First-principles data

bond scission in RuCl2(CO)3* to give RuCl2(CO)2* and CO* on Ru(0001) with a pre-existing NH adlayer of density 7.9 nm⁻², A = 1.02 nm² / harmonic transition-state theory on rev-vdW-DF2 (remark: this method missed its lab check on clean surfaces' barriers; the barrier may be too high, as the path starts above the reactants' lowest state; the layer rearranges into a higher form than its reference, and a lower one may exist; may be too fast, as any rise to the separated fragments isn't counted) / log10 of the reaction probability per collision from the gas (300 °C, if the layer doesn't block it) 0.0
amorphous SnO<sub>2</sub> network, reaction Sn-O + NH3 → Sn-NH2 + H-O of one molecule with one Sn-O bond, at one 2.12 Å bond picked as typical, with the attacked Sn bonded to 6 O, and the leaving O to 4 Sn at angles of 95°, 100° and 117° to the bond / PBE0-D3(BJ) on r2SCAN+rVV10 geometries (remark: not checked against measurements; a learned potential made the glass; other bonds change too; the search is unsure in glasses with a metal) / energy of the molecule beside the bond before it reacts (relative to the free gas and the empty glass) 1.62 eV
amorphous In-Ga oxide (In:Ga = 1:5), O atom (bonded to 3 Ga at 1.85 to 1.93 Å), defect-free, quenched sample 6 / HSE06 on r2SCAN geometries (remark: such values missed their lab check; a learned potential made the glass) / quadrupole coupling C_Q of ¹⁷O 5.65 MHz
non-crystalline In-Zn oxide of metal composition In:Zn = 2:1, O atom (bonded to 4 In; 3.58 Å from the defect) at an O vacancy with one H 2.5 Å away (charge -1; as H on metal; the missing O was bonded to 4 In; the metals nearest to the vacant site are In at 1.6 Å, In at 1.9 Å, In at 2.4 Å, In at 2.6 Å and Zn at 3.6 Å) / r2SCAN (remark: not checked against measurements; a learned potential made the glass; it may ionize in a larger cell; metals trap two of the electrons, and in HSE06 such forms are almost never as stable as charge +1; without the cell's charged background, about 0.2 eV higher per unit of positive charge; with the core hole its sign may differ) / initial-state O 1s binding-energy shift (relative to its element's mean in the defect-free film) 0.41 eV / initial-state O 1s binding-energy shift (relative to the same atom without the defect) 0.11 eV
the fourth intermediate in the aqueous cleavage of the Si-N bond of Si(NH2)F2-NHSiH3 (a cluster model of silicon nitride) by HF with H3PO4, 3 further explicit waters, etchant at 1 mol/L, its parts already together, associative path; at this point: adduct / ωB97M-V/SMD//B3LYP-D4 / Si-N Wiberg bond order (bond to the leaving group) 0.59 / intrinsic atomic orbital charge on the central Si 2.01 e / intrinsic atomic orbital charge on the leaving N -0.98 e
Ag solute at the coincidence interface between Ru(0001) and Ti(0001), one solute atom per 1.01 nm², matched at 16:13 surface cells, rotated by 13.9°, Ti strained by 2.2% and 2.2% / r2SCAN (remark: not checked against measurements; an idealized interface, with no sites tried inside the Ti; a lower structure may exist) / segregation energy from a substitutional site in bulk Ru (negative if bound) (most stable site) -0.78 eV
Si<sub>2</sub>N<sub>2</sub>O, oxygen recoil atom, sinoite structure, axes c < b < a, bonded to 2 Si, 200-atom cell at 0 K, kicked about 3° off [001], 79° from pointing at a bonded neighbour, on a line that passes 0.2 Å from the O atom 4.8 Å ahead, one trajectory after a recoil of 17.2 eV / r2SCAN molecular dynamics (remark: may be off, as a trajectory didn't conserve energy well) / kinetic energy of the struck atom (at 3.12 fs) 16.64 eV / kinetic energy of the struck atom (at 3.91 fs) 16.33 eV / kinetic energy of the struck atom (at 5.48 fs) 15.44 eV / kinetic energy of the struck atom (at 8.71 fs) 12.44 eV / kinetic energy of the struck atom (at 12.22 fs) 8.40 eV / kinetic energy of the struck atom (at 18.81 fs) 4.25 eV
β-Si<sub>3</sub>N<sub>4</sub>(0001) slab with 6.0 NH<sub>2</sub> and 6.0 NH surface sites per nm², reaction N-SiH(NH2)(NMe2)* + NH3 → N-SiH(NH2)2* + HNMe2 (co-reactant's ligand exchange; following N-H* + SiH(NMe2)3 → N-SiH(NMe2)2* + HNMe2 and then N-SiH(NMe2)2* + NH3 → N-SiH(NH2)(NMe2)* + HNMe2; the grafted Si is bonded to one NH of the surface), 1.50 nm² cell / HSE06-D3(BJ)//r2SCAN+rVV10 (remark: r2SCAN+rVV10 missed its lab check on barriers) / activation barrier (from the adsorbed state) 1.44 eV / transition-state energy (relative to the separated reactants) 1.09 eV / reverse barrier (from the adsorbed products) 1.32 eV